Within PBEsol, Rh<sub>Cu</sub> in delafossite CuYO<sub>2</sub> (R-3m, no. 166) (Rh doping level: 25%) (remark: doubtful: differences from other cells or methods may come from unequal k-meshes, smearings or other settings) is found to have a maximum atom-resolved spin moment of 1.159 Bohr magnetons.

monoclinic CdVI<sub>4</sub> (C2/m, no. 12) was studied in HSE06+D3, where its net spin moment equals 0.50 μ_B/atom.

tetragonal ordered YAs<sub>0.2</sub>Sb<sub>0.8</sub> (1 0 0) (I4/mmm, no. 139) (slab thickness = 8.6 Å) was studied in PBEsol, where its N(E) within ~0.2 eV of E<sub>F</sub> equals 0.275 states/eV per atom.

Ti<sub>Hf</sub> (next to 9 Hf, 1 Pd and 4 Pt) in tetragonal PdPtHf<sub>4</sub> (P4/mmm, no. 123) (Ti doping level: 2.78%) was studied in PBEsol, where its N(E) within ~0.4 eV of E<sub>F</sub> equals 0.601 states/eV per atom.